- monoclinic HfO2 (P21/c), C on O's site next to C on O's site, charge 0, at a 4-fold site of O and a 3-fold site of O, C1 symmetry, atom: the other of the defect's two C, with 1 C and 3 Hf as neighbours: DFT-r2SCAN on-site force constant (stiffest axis, with all other atoms held) 43.4 eV/Å², on-site force constant (middle axis, with all other atoms held) 24.3 eV/Å², on-site force constant (softest axis, with all other atoms held) 6.72 eV/Å²
- α-quartz SiO2 (P3221), B on Si's site next to C on O's site, charge +1, C1 symmetry, atom: the defect's C, with 1 O, 1 B and 1 Si as neighbours: DFT-r2SCAN on-site force constant (stiffest axis, with all other atoms held) 58.9 eV/Å², on-site force constant (middle axis, with all other atoms held) 31.8 eV/Å², on-site force constant (softest axis, with all other atoms held) 15.2 eV/Å²
- 4H-SiC (P63mc), Ti on Si's site next to interstitial H, 4H polytype, charge +1, Cs symmetry, atom: the defect's H, with 1 C and 1 Ti as neighbours: DFT-r2SCAN on-site force constant (stiffest axis, with all other atoms held) 37.1 eV/Å², on-site force constant (middle axis, with all other atoms held) 1.36 eV/Å², on-site force constant (softest axis, with all other atoms held) 1.00 eV/Å², harmonic zero-point energy with H less that with D 75 meV
- Si, Al(Si)-O(i) associate, charge +1, C2v symmetry, atom: the defect's Al, with 1 O and 4 Si as neighbours: DFT-r2SCAN on-site force constant (stiffest axis, with all other atoms held) 19.1 eV/Å², on-site force constant (middle axis, with all other atoms held) 17.6 eV/Å², on-site force constant (softest axis, with all other atoms held) 1.31 eV/Å²
- HfZrO4 (Pc), Si on Hf's site, polar orthorhombic phase, Hf and Zr in alternate (001) planes, charge 0, C1 symmetry, atom: the defect's Si, with 4 O and 1 Zr as neighbours: DFT-r2SCAN (remark: the structure may be metastable in r2SCAN) on-site force constant (stiffest axis, with all other atoms held) 53.4 eV/Å², on-site force constant (middle axis, with all other atoms held) 44.4 eV/Å², on-site force constant (softest axis, with all other atoms held) 26.9 eV/Å²
- β-Si3N4 (P63/m), Mg on Si's site next to Si on N's site, charge -2, C1 but nearly Cs symmetry, atom: the defect's Mg, with 4 N and 1 Si as neighbours: DFT-r2SCAN (remark: further local modes may be missing) on-site force constant (stiffest axis, with all other atoms held) 26.2 eV/Å², on-site force constant (middle axis, with all other atoms held) 20.4 eV/Å², on-site force constant (softest axis, with all other atoms held) 7.42 eV/Å²
- corundum (Al2O3), C(Al)-C(O) associate, charge +3, C1 symmetry, atom: the defect's C with the shorter distance to its nearest O, with 3 O and 1 C as neighbours: DFT-r2SCAN (remark: the structure may be metastable in r2SCAN) on-site force constant (stiffest axis, with all other atoms held) 57.2 eV/Å², on-site force constant (middle axis, with all other atoms held) 42.7 eV/Å², on-site force constant (softest axis, with all other atoms held) 23.6 eV/Å²
- β-Ga2O3 (C2/m), C on O's site next to interstitial H, charge +1, at a 3-fold site of O, C1 symmetry, atom: the defect's H, with 1 O as neighbours: DFT-r2SCAN on-site force constant (stiffest axis, with all other atoms held) 18.8 eV/Å², on-site force constant (middle axis, with all other atoms held) 6.67 eV/Å², on-site force constant (softest axis, with all other atoms held) 6.25 eV/Å², harmonic zero-point energy with H less that with D 87 meV
- InGaZnO4 (P2/m), N(i) center, Ga and Zn ordered in rows, charge +3, C1 symmetry, atom: the defect's N, with 2 O and 1 In as neighbours: DFT-r2SCAN (remark: further local modes may be missing) on-site force constant (stiffest axis, with all other atoms held) 58.0 eV/Å², on-site force constant (middle axis, with all other atoms held) 50.3 eV/Å², on-site force constant (softest axis, with all other atoms held) 8.47 eV/Å²